DFT results

intermetallic FeWSn2 (P2_1) | SCAN (remark: doubtful: it includes the strain energy of another functional's geometry) | ΔH_f: 0.4 eV atom⁻¹
zincblende silver(I) bromide, under biaxial strain of +1.5% in the (001) plane, other dimensions fixed | PBE | ⟨d_NN⟩: 2.759 Å | minimum first-shell coordination distance d_min of Br: 2.759 Å | distance from bromine to the furthest atom in its first coordination sphere: 2.759 Å
Pb4TeSe3 (Pm-3m), -1.2% uniaxial strain along [111] | PET-MAD-S 1.6 (machine-learned potential) | energy relative to the unstrained structure: 0.465 meV atom⁻¹ | stress along the uniaxial loading direction (positive for tension): -0.375 GPa
cadmium tin oxide (CdSnO2) (P2_1/m), at p = 12 GPa | PET-MAD-S 1.6+D3(BJ) (machine-learned potential) | cell volume per atom: 13 Å^3/atom